tetragonal In₂SbTe (#123)
functional: DFT (PBEsol)
density of states within about 0.2 eV of the Fermi energy: 0.332 states/eV per atom
average Fermi velocity: 10.06 10⁵ m/s
VRH shear modulus G: 23.89 GPa
VRH Young's modulus: 62.39 GPa
single-crystal elastic constant C11: 78.77 GPa
single-crystal elastic constant C12: 54.19 GPa

tetragonal ZnTiGa₂ (#123)
functional: hybrid DFT (HSE06)
density of states within about 0.2 eV of the Fermi energy: 0.212 states/eV per atom
average Fermi velocity: 8.925 10⁵ m/s

Mg3Cu2Sn (P4/mmm)
functional: DFT (PBEsol)
density of states within about 0.2 eV of the Fermi energy: 0.320 states/eV per atom

orthorhombic CuTe, (001) biaxial strain, ε = +1.5%
functional: HSE12s+SOC
remark: doubtful
density of states within about 0.2 eV of the Fermi energy: 0.299 states/eV per atom
average Fermi velocity: 8.108 10⁵ m/s

cubic NiIr₃ (#221)
functional: DFT-LDA
remark: doubtful
density of states within about 0.2 eV of the Fermi energy: 1.626 states/eV per atom

rhombohedral Sr₂Au₃Ge (#166), (0001) biaxial strain, ε = +0.75%
functional: SCAN
density of states within about 0.2 eV of the Fermi energy: 0.372 states/eV per atom

rhombohedral Ir₄Cu₃ (#146)
functional: vdW-DF-cx
density of states within about 0.2 eV of the Fermi energy: 0.982 states/eV per atom

tetragonal V₇Cr (#139), (001) biaxial strain, ε_∥ = +3%, ε_⊥ = 0
functional: DFT (r2SCAN)
density of states within about 0.2 eV of the Fermi energy: 1.645 states/eV per atom
E_strain: 30.83 meV/atom
⟨σ_∥⟩ (tension positive): 11.81 GPa

orthorhombic Ni₂S (#63)
functional: HSEsol
density of states within about 0.2 eV of the Fermi energy: 0.497 states/eV per atom

hexagonal Hf₄ZnSnN₂ (#187)
functional: WC
density of states within about 0.2 eV of the Fermi energy: 0.338 states/eV per atom

hexagonal YCuGe (#186), fixed YAuGe cell
functional: BEEF-vdW
density of states within about 0.2 eV of the Fermi energy: 0.174 states/eV per atom

tetragonal La₄CuIn (#123)
functional: BEEF-vdW
remark: doubtful
density of states within about 0.2 eV of the Fermi energy: 1.645 states/eV per atom

hexagonal Ti₂InC (#194), (10-10) biaxial strain, ε = +1.2%
functional: DFT (PBEsol)
density of states within about 0.2 eV of the Fermi energy: 0.311 states/eV per atom
E_strain: 4.026 meV/atom
⟨σ_∥⟩ (tension positive): 3.592 GPa

Ti2Pt (I4/mmm)
functional: DFT-LDA
density of states within about 0.2 eV of the Fermi energy: 0.617 states/eV per atom
average Fermi velocity: 4.550 10⁵ m/s
VRH shear modulus G: 78.94 GPa
VRH Young's modulus: 207.9 GPa
single-crystal elastic constant C11: 266.8 GPa
single-crystal elastic constant C12: 166.7 GPa

LuY3Ag2 (P4/mmm)
functional: SG4
density of states within about 0.2 eV of the Fermi energy: 0.939 states/eV per atom

trigonal HfPt₂Se₅Te (#156), (0001) biaxial strain, ε = -0.8%
functional: rVV10
density of states within about 0.2 eV of the Fermi energy: 0.155 states/eV per atom
E_strain: 1.244 meV/atom
⟨σ_∥⟩ (tension positive): -1.054 GPa

Re3S5Se (P3m1)
functional: DFT-LDA
remark: doubtful: it relaxed to a cell whose proportions differ from the given one's by over 8%
density of states within about 0.2 eV of the Fermi energy: 0.703 states/eV per atom

Mn4Fe (I4/m), at 6 GPa
functional: DFT (PBEsol)
density of states within about 0.2 eV of the Fermi energy: 1.425 states/eV per atom
spin polarisation of the electronic states near the Fermi level: 37.35 %
maximum local spin moment: 2.069 Bohr magnetons

Hf2ZnNi3Al2 (P-4m2)
functional: DFT (r2SCAN)
density of states within about 0.2 eV of the Fermi energy: 0.455 states/eV per atom

tetragonal Mg₂Y₃Sc (#123)
functional: optB86b-vdW
density of states within about 0.2 eV of the Fermi energy: 1.537 states/eV per atom

AuCuZn4 (C2/m)
functional: DFT (PBEsol)
density of states within about 0.2 eV of the Fermi energy: 0.234 states/eV per atom
VRH shear modulus G: 31.56 GPa
VRH Young's modulus: 87.35 GPa
isotropically averaged Drude plasma energy: 8.428 eV
orientationally averaged ρλ figure of merit: 9.112 10⁻¹⁶ Ω m²
VRH Poisson's ratio: 0.384

tetragonal BaHgAsH (#129), (001) biaxial strain, ε = -0.5%
functional: hybrid DFT (HSE06)
remark: doubtful: it relaxed to a cell whose proportions differ from the given one's by over 8%
density of states within about 0.2 eV of the Fermi energy: 0.066 states/eV per atom
E_strain: 0.225 meV/atom
⟨σ_∥⟩ (tension positive): -0.345 GPa

rhombohedral Sn₂Si₃C₄Ge (#160)
functional: DFT (PBEsol)
density of states within about 0.2 eV of the Fermi energy: 0.128 states/eV per atom
VRH shear modulus G: 80.10 GPa
VRH Young's modulus: 201.3 GPa
single-crystal elastic constant C11: 232.1 GPa
single-crystal elastic constant C12: 81.79 GPa
single-crystal elastic constant C13: 74.24 GPa

L12 TaIr₃
functional: vdW-DF-cx
density of states within about 0.2 eV of the Fermi energy: 0.366 states/eV per atom
average Fermi velocity: 6.178 10⁵ m/s